{"compound": "La2Mg2N2OS", "space_group": "Pm", "method": "MACE-MPA-0 (machine-learned potential)", "remark": "doubtful: the cell and its end members may not have kept one structure", "enthalpy of mixing ΔH_mix from the Pmc21 end members MgLaNO and MgLaNS [meV/atom]": 64.05}